Within r²SCAN, Cl substituting for Se (next to 3 Cd and 1 Mn) in CdMnSe2 (Cm) (1 in 16) (remark: doubtful) is found to have a net spin moment of the cell of 0.171 μB and a largest spin moment on one atom of 4.310 μB. Neutral Vac_{La} in KLaTi2O6 (P4/mmm, tetragonal) (periodic cell with 40 atoms) was studied in optB88-vdW (remark: doubtful: the moment doesn't fit the electron count, so bands are partly filled on this k-mesh), where its net spin moment of the cell equals 1.37 μB and its largest spin moment on one atom equals 0.094 μB. Within rVV10, a neutral W vacancy (next to 6 Te) in WSTe (P-6m2) (36-atom cell) (remark: doubtful) is found to have a net spin moment of the cell of 0.337 μB and a largest spin moment on one atom of 0.025 μB. Within LDA, neutral Vac_{Cd} in ScCdAlO4 (R3m, rhombohedral) (periodic cell with 28 atoms) is found to have a net spin moment of the cell of 2 μB and a largest spin moment on one atom of 0.334 μB. Within PBEsol, a neutral As-on-In antisite (site 1 of 4) in In4GaAs5 (Cm) (30-atom cell) (remark: doubtful) is found to have a net spin moment of the cell of 0.221 μB and a largest spin moment on one atom of 0.023 μB. Bi substituting for W in 2H-WSe2 (P63/mmc) (1 in 8) was studied in r2SCAN+rVV10 (remark: doubtful), where its net spin moment of the cell equals 0.286 μB and its largest spin moment on one atom equals 0.062 μB. Pb substituting for Ga in InGaSe2 (R3m) (under +2% of biaxial strain in the (0001) plane (on the ordered crystal's own axes), 14.3% Pb) was studied in optB86b-vdW (remark: doubtful), where its net spin moment of the cell equals 0.479 μB and its largest spin moment on one atom equals 0.059 μB. Within PBE, Cd_{Sb} (5-fold site) in a sheet of antimony trisulfide (Sb2S3) (12.5% Cd doping) (remark: doubtful) is found to have a net spin moment of the cell of 0.227 μB and a largest spin moment on one atom of 0.016 μB. Within PBE, neutral Vac_{F} in H4PF (P63mc, hexagonal) (periodic cell with 36 atoms) is found to have a net spin moment of the cell of 1 μB and a largest spin moment on one atom of 0.166 μB. Within PBEsol, N substituting for O in tetragonal LaVO4 (I41/amd) (4.17% N) is found to have a net spin moment of the cell of 1 μB and a largest spin moment on one atom of 0.496 μB. N_{O} (4-fold site) in ordered K0.5Na0.5TaO3 (P4/mmm, tetragonal) (1/24 substitution) was studied in PBEsol, where its net spin moment of the cell equals 1 μB and its largest spin moment on one atom equals 0.521 μB. Within PBE+D3(BJ), neutral Vac_{Ga} (next to 1 Ga and 3 S) in ordered In0.5Ga0.5S0.5Se0.5 (P3m1, trigonal) (periodic cell with 32 atoms) (remark: doubtful) is found to have a net spin moment of the cell of 0.333 μB and a largest spin moment on one atom of 0.021 μB. Within LDA, neutral Vac_{Ga} in GaAl2BN4 (Pm, monoclinic) (periodic cell with 32 atoms) is found to have a net spin moment of the cell of 2.901 μB and a largest spin moment on one atom of 0.256 μB. Within HSE06, Co_{Si} (next to 4 Si) in ordered Ge0.25Si0.75 (P-4m2, tetragonal) (1/24 substitution) (remark: doubtful) is found to have a net spin moment of the cell of 1 μB and a largest spin moment on one atom of 1.347 μB. Within LAK, Ge_{Al} in cubic aluminum nitride (F-43m, cubic) (1/27 substitution) (remark: doubtful) is found to have a net spin moment of the cell of 0.407 μB and a largest spin moment on one atom of 0.012 μB. Within PBEsol, neutral H_{i} in hexagonal yttrium oxide (P-3m1, trigonal) (periodic cell with 30 atoms) is found to have a net spin moment of the cell of 1 μB and a largest spin moment on one atom of 0.059 μB. Neutral Vac_{N} (site 1 of 4) in α-silicon nitride (periodic cell with 28 atoms) was studied in PBE+D4, where its net spin moment of the cell equals 1 μB and its largest spin moment on one atom equals 0.492 μB. Within PBEsol, Pb_{Y} in lanthanum yttrium oxide (LaYO3) (P3m1, trigonal) (1/6 substitution) is found to have a net spin moment of the cell of 0.999 μB and a largest spin moment on one atom of 0.208 μB. Ti_{Nb} in layered lithium niobite (25% Ti doping) was studied in LDA (remark: doubtful: the moment doesn't fit the electron count, so bands are partly filled on this k-mesh), where its net spin moment of the cell equals 0.724 μB and its largest spin moment on one atom equals 0.474 μB. Within PBE, neutral Vac_{Si} (4-fold site) in ordered Ge0.5Si2.5N4 (R-3m, rhombohedral) (periodic cell with 28 atoms) is found to have a net spin moment of the cell of 0.000 μB. Within r²SCAN, Cu_{Ni} in MnNiF4 (Cmmm, orthorhombic) (1/4 substitution) is found to have a net spin moment of the cell of 13 μB and a largest spin moment on one atom of 4.112 μB. Neutral Vac_{Ge} in GeSiN2O (Cm, monoclinic) (-1.5% biaxial epitaxial strain on (001) (ordered-phase indexing), 35-atom simulation cell) was studied in PBEsol+D3(BJ), where its net spin moment of the cell equals 4 μB and its largest spin moment on one atom equals 0.760 μB. Within r2SCAN+D4, neutral Al_{Si} (site 1 of 2) in kyanite (Al2SiO5) (periodic cell with 32 atoms) is found to have a net spin moment of the cell of 1 μB and a largest spin moment on one atom of 0.289 μB. N_{O} in cubic strontium titanate (Pm-3m, cubic) (1/24 substitution) was studied in LDA+U, where its net spin moment of the cell equals 1 μB and its largest spin moment on one atom equals 0.386 μB. Within TPSS, S_{P} in CdPSe3 (R-3, rhombohedral) (12.5% S doping) is found to have a net spin moment of the cell of 1 μB and a largest spin moment on one atom of 0.155 μB. Bi substituting for Ge in GeSi2O6 (C2) (1 in 4) was studied in PBEsol, where its net spin moment of the cell equals 1 μB and its largest spin moment on one atom equals 0.141 μB. Within r2SCAN+D4, a neutral P vacancy in zinc-blende InP (F-43m) (32-atom cell) (remark: doubtful) is found to have a net spin moment of the cell of 0.296 μB and a largest spin moment on one atom of 0.022 μB. Neutral Vac_{In} (site 1 of 2) in ScIn2AlO6 (R3, rhombohedral) (periodic cell with 40 atoms) was studied in optB88-vdW, where its net spin moment of the cell equals 3 μB and its largest spin moment on one atom equals 0.523 μB. A vanadium-for-Ti substitution in titanium dioxide (TiO2) (Pnma, orthorhombic) (1/8 substitution) was studied in WC, where its net spin moment of the cell equals 1 μB and its largest spin moment on one atom equals 0.830 μB. Within AM05, Sb_{Mg} in ordered Mg0.5Zn0.5Se (P63mc, hexagonal) (25% Sb doping) (remark: doubtful) is found to have a net spin moment of the cell of 0.469 μB and a largest spin moment on one atom of 0.102 μB. Neutral Vac_{W} in ordered W0.5Mo0.5S2 (R3m, rhombohedral) (periodic cell with 24 atoms) was studied in PBE+D3(BJ) (remark: doubtful: the moment doesn't fit the electron count, so bands are partly filled on this k-mesh), where its net spin moment of the cell equals 0.962 μB and its largest spin moment on one atom equals 0.123 μB. Within PBEsol, Pt substituting for Na (site 2 of 2) in Na2Cd3S4 (P-43m) (1 in 8) is found to have a net spin moment of the cell of 1.058 μB and a largest spin moment on one atom of 0.526 μB.